When W4TeSe7 in #8 is calculated with optB88-vdW (remark: doubtful: it includes the strain energy of another functional's geometry), the ΔH_mix relative to WSe2 (P63/mmc) and WTe2 (P63/mmc) is 11.12 meV/atom.